DFT results

* hexagonal germanium(IV) oxide, vacancy on the Ge sublattice (V_{Ge}), net magnetization 0 μB (q = 0), 1 μB (q = -1), metastable geometry for q = 0: HISS (remark: a lower electronic state was found; it has rearranged away from the named sites; one charge is never the lowest (negative U); such values missed their lab check) relaxation energy (charge 0, from the geometry of charge -1) 4.56 eV
* gas-phase ligand-exchange reaction CuI + SiCl4 → CuCl + SiCl3I: ωB97X-D3(BJ) reaction entropy at 298 K and 1 bar 12.9 J/(mol K), zero-point contribution to the reaction enthalpy -1.3 kJ/mol
* amorphous SiO2 on monolayer MoS2, S atom (bonded to 3 Mo at 2.36 to 2.37 Å; 0.7 Å from the defect's centre; 1.7 Å into the monolayer MoS2 from the interface) at an S vacancy (charge -1; spin moment 1 μB; 1.5 Å into the monolayer MoS2 from the interface) in a stack: PBEsol ΔSCF on HSE06+D3(BJ) geometries (remark: atoms' shifts narrowly missed their lab check; one small model of the interface; includes a wider rearrangement of the stack; atoms move off their sites) initial-state part of the S 2p shift (relative to the mean line inside the monolayer MoS2 without the defect) -0.51 eV, final-state (screening) part of the S 2p shift (relative to the mean line inside the monolayer MoS2 without the defect) 0.12 eV
* amorphous In-Zn mixed oxide with a molar In-to-Zn ratio of 1:2, O atom (bonded to 1 In and 3 Zn; 3.03 Å from the defect) at two interstitial H from a split H2 (charge 0; as one H on metal and a hydroxyl; the metals nearest to either H are Zn at 1.6 Å, Zn at 2.4 Å, Zn at 2.4 Å, Zn at 2.5 Å and In at 2.6 Å): LAK on r2SCAN geometries (remark: such values missed their lab check; a learned potential made the glass) quadrupole coupling C_Q of ¹⁷O -1.11 MHz
* clean Al(111), surface Al atom (bonded to 6 Al, and to N of the adsorbate; 0.9 Å above the adsorbate-free surface's top heavy atom) beside intact adsorbed HfCp(NMe2)3, surface coverage 0.91 nm⁻²: RPBE ΔSCF on r2SCAN+rVV10 geometries (remark: its lab check passed, but had no case like this) core-level Al 2p3/2 binding energy (from the Fermi level, calibrated to one measured line) 73.11 eV, core-level Al 2p3/2 binding-energy shift (relative to the substrate's own line) 0.47 eV
* bare Cu(111), C atom (in CH3; bonded to 3 H, and to Cu of the surface) of the adsorbed product of the step AlMe* → Al* + Me* (earlier: AlMe3 monomer dissociates at its bond to Me, then the fragment gives Me to the face), coverage 1.14 per nm²: r2SCAN ΔSCF on r2SCAN+rVV10 geometries (remark: not checked against measurements; the product may have lower forms) core-level C 1s binding-energy shift (relative to C bonded to 3 H and Al in gaseous AlMe3, after adding the adsorbate-free surface's work function) -2.07 eV, initial-state part of the C 1s shift (relative to C bonded to 3 H and Al in gaseous AlMe3, after adding the adsorbate-free surface's work function) 0.78 eV, final-state (screening) part of the C 1s shift (relative to C bonded to 3 H and Al in gaseous AlMe3, after adding the adsorbate-free surface's work function) -2.85 eV
* hafnium(IV) oxide (Pca21, #29), vacancy on the O sublattice neighboring Si at the Hf position (V_{O}–Si_{Hf}), charge +1, spin 1/2, on the O site with 4 Hf at a mean 2.18 Å, about C1 symmetry, nucleus: O with 3 Hf at 2.04 to 2.14 Å, 5.08 Å from the atom with the most spin: HSE06 (remark: the electron may be partly the host's own) isotropic ¹⁷O hyperfine coupling a -9.51 MHz, axial ¹⁷O hyperfine coupling b (A∥ = a + 2b) -1.70 MHz, quadrupole coupling eQVzz/h of ¹⁷O 2.04 MHz, field-gradient asymmetry η 0.30, net spin on the atom (in its Voronoi cell) 0.012 electrons, net s spin on the atom (in its PAW sphere) 0.001 electrons
* amorphous In-Ga-Zn oxide (In:Ga:Zn = 1:4:1), Zn atom (bonded to 4 O; 3.14 Å from the defect) at an O vacancy (charge 0; the missing O was bonded to 3 Ga; nearest metals Ga at 1.2 Å, Ga at 1.7 Å, Ga at 3.0 Å, Zn at 3.1 Å and Ga at 3.5 Å): HSE06 on r2SCAN geometries (remark: such values missed their lab check; a learned potential made the glass) quadrupole coupling C_Q of ⁶⁷Zn -34.5 MHz
* Cu2O (Pn-3m), N on O's site next to a vacancy of O, charge -1, Cs but nearly C3v symmetry, local vibrational mode: the highest of 3: HSE06 at r2SCAN's lattice (remark: its lab check passed, but had no case like this; the structure may be metastable in r2SCAN) harmonic wavenumber 710 cm-1
* aqueous conversion of [Pb(C2O4)(OH)(H2O)]⁻ (distorted seesaw, singlet, ligand bound by 2 carboxyl O) to [Pb(C2O4)(OH)]⁻ (trigonal pyramidal, singlet, ligand bound by 2 carboxyl O), balanced by liquid water; ligand, in any protonation state: oxalate: ωB97M-V/SMD//B3LYP-D4 with no outer waters (remark: not checked against measurements) standard Gibbs energy change at 25 °C -8.3 kJ/mol
* aluminium nitride, Ag at the Al position (Ag_{Al}), charge +1, spin 3/2, about C3v symmetry, nucleus: N with 4 Al at 1.88 to 1.89 Å, 4.78 Å from the atom with the most spin, mean of 3 alike: HSE06 principal ¹⁴N hyperfine value (smallest in size) 0.21 MHz, principal ¹⁴N hyperfine value (middle in size) 0.23 MHz, principal ¹⁴N hyperfine value (largest in size) 1.75 MHz, core-polarization part of the isotropic ¹⁴N hyperfine coupling -0.46 MHz
* diamond cubic Si (Fd-3m), Au on Si's site next to interstitial Li, charge -1, spin 1/2, about C1 symmetry, nucleus: Au with 4 Si at 2.35 to 2.44 Å and 1 Li at 2.44 Å, part of the defect, 2.44 Å from the atom with the most spin: PBEsol on HSE06 geometries net spin on the atom (in its Voronoi cell) 0.153 electrons
* reaction SiCl3OH* → SiCl3* + OH* on Si-terminated tetragonal WSi2(112) precovered with 12.9 O per nm², 1.24 nm² of surface per periodic cell: RPBE//rev-vdW-DF2 (remark: the surface itself rearranges; it may split as it lands; may include a further rebuilding of the surface; only an estimate, as no saddle converged) activation barrier from the adsorbed reactant 1.82 eV
* CH3NCH* + O* → CH3NC* + OH* step on the (111) surface of Ni: rev-vdW-DF2 (remark: not checked against measurements) reaction energy (each species adsorbed separately) 0.02 eV
* gaseous W(CO)3(PMe3), name: tricarbonyl(trimethylphosphine)tungsten: ωB97M-V//ωB97X-D3(BJ) (remark: not checked against measurements) adiabatic electron affinity 1.22 eV
* Zn4SeS3 (P-43m), Er on Zn's site, an ordered alloy: DD-RSH-CAM (remark: the carriers may be the host's own; a further charge may be stable; this method missed its lab check) highest stable charge 1 e